Simulation summary

* BiThO3(IO3) [Pbca]: r²SCAN+D4 theoretical VBM–CBM gap 2.94 eV
* orthorhombic In3AsSe3 [Amm2]: r²SCANh theoretical Eg (direct) 1.00 eV, ρ 5.23 g cm⁻³